crystal & space group & system & theory & calculated widest gap near the Fermi level [eV] & calculated gap between filled and empty levels [eV] \\
\hline
Pb8S4Se3Te & P-1, #2 & neutral Te-on-Pb antisite defect (Te(Pb)) (site 1 of 4), 32-atom supercell & HSE06 & 0.602 & 0.602 \\